{"compound": "HfNb3O6", "space_group": "R-3", "system": "Y substituting for Hf, 1 in 4", "method": "DFT-HSE06", "theoretical widest gap near the Fermi level [eV]": 1.267, "theoretical gap between filled and empty levels [eV]": 0.700, "largest spin moment on one atom [μB]": 0.166}